Simulation summary

Crystal, Space group, Method, Cell volume per atom [Å³/atom]
SnMgO₂, P4mm, r²SCAN+D3(BJ), 17